Simulation summary

TM run on Nb2VZn (P4/mmm) (remark: doubtful: it includes the strain energy of another functional's geometry) finished: formation energy = -0.02 eV per atom
vdW-DF-cx run on La3BiAs2 (Immm) (remark: doubtful: it includes the strain energy of another functional's geometry) finished: formation energy = -1.37 eV per atom
PET-OMat-S (machine-learned potential) run on BaMoSe4 (I4_1/a) finished: formation energy = -0.83 eV per atom
HSE06 run on Ta2Pd (Fmmm) (remark: doubtful: it includes the strain energy of another functional's geometry) finished: formation energy = -0.30 eV per atom
rev-vdW-DF2 run on Hf3ScAg4 (I4mm) (remark: doubtful: it includes the strain energy of another functional's geometry) finished: formation energy = -0.19 eV per atom
PBEsol run on Rb2LiAgThO4 (Cm) finished: formation energy = -2.01 eV per atom
MACE-MPA-0 (machine-learned potential) run on KNaAl2Si2 (P4mm) finished: formation energy = -0.07 eV per atom
PBEsol run on Cd4Cu4As3P (I4mm) finished: formation energy = 0.00 eV per atom
vdW-DF2 run on V3C2Si (P63/mmc) finished: formation energy = -0.41 eV per atom
LDA run on RbInPH (P6_3mc) (remark: doubtful: it includes the strain energy of another functional's geometry) finished: formation energy = -0.35 eV per atom
PET-OMat-S (machine-learned potential) run on Sc2TiZnN (P4/mmm) finished: formation energy = -0.95 eV per atom
PBEsol run on Ti2Cd (I4/mmm) finished: formation energy = -0.10 eV per atom
revTPSS run on TiRhCuSi2 (I-4m2) finished: formation energy = -0.61 eV per atom
RPA@r2SCAN run on BAl3N3Sb (P3m1) finished: formation energy = -0.72 eV per atom
r2SCAN-L run on BaMgPd2Al2 (P-3m1) finished: formation energy = -0.64 eV per atom
LDA run on Hf2ZrRh (P4/mmm) (remark: doubtful: it includes the strain energy of another functional's geometry) finished: formation energy = -0.44 eV per atom
r2SCAN+D3(BJ) run on TeAsBr (P3m1) finished: formation energy = -0.34 eV per atom
LDA run on Zr3VC2N2 (P-6m2) finished: formation energy = -1.34 eV per atom
AM05 run on In5P2As2Sb (Imm2) (remark: doubtful: it includes the strain energy of another functional's geometry) finished: formation energy = -0.17 eV per atom
SevenNet-l3i5 (machine-learned potential) run on Cd2SiGePSbAs2 (P1) finished: formation energy = -0.08 eV per atom
HSE06 run on KLiPdO2 (C2/m) finished: formation energy = -1.16 eV per atom
HSE06 run on NbMn4Mg (F-43m) finished: formation energy = 0.20 eV per atom
PBEsol+D3 run on MgCdHgSe3 (P3m1) (remark: doubtful: it includes the strain energy of another functional's geometry) finished: formation energy = -0.65 eV per atom
SCAN+rVV10 run on Ag2CuIn (Pmm2) (remark: doubtful: it relaxed to a cell whose proportions differ from the given one's by over 8%) finished: formation energy = 0.03 eV per atom
OFR2 run on CuIn2SnBi (P3m1) finished: formation energy = 0.07 eV per atom
SCAN+rVV10 run on K3YNb2O8 (P-3m1) finished: formation energy = -2.93 eV per atom
PBEsol+D3(BJ) run on Hg2Ge2Bi3As (C2) (remark: doubtful: it includes the strain energy of another functional's geometry) finished: formation energy = 0.22 eV per atom
LDA run on VMo (Cmmm) finished: formation energy = -0.10 eV per atom
r2SCAN+SOC run on GeSn2Te2Se (C2) (remark: doubtful: it includes the strain energy of another functional's geometry) finished: formation energy = -0.20 eV per atom
LDA run on Cs2SnCl4Br2 (C2/m) (remark: doubtful: it includes the strain energy of another functional's geometry) finished: formation energy = -1.64 eV per atom
PET-OMat-S (machine-learned potential) run on Mg2ZnC3N6 (C2/m) finished: formation energy = -0.50 eV per atom
PBEsol run on InBPAs (Pmm2) finished: formation energy = 0.13 eV per atom